First-principles data

Task: estimate the r²SCAN result for chromium at the coincidence-lattice interface of ruthenium (0001) with the nitrogen-terminated (111) face of TiN (optimal segregation site, A = 1.01 nm² per solute, coincidence lattice of 16:13 surface meshes, azimuthal rotation 13.9°, TiN strained by 0.3% and 0.3%) (remark: an idealized interface, with no sites tried inside the TiN).
Answer: shortest Cr-N distance from the solute 2.01 Å, shortest Cr-Ru distance from the solute 2.69 Å, Bader charge of the Cr solute 1.18 e, Hirshfeld magnetic moment of the Cr solute 2.38 μB and Voronoi volume of the Cr solute 12.2 Å³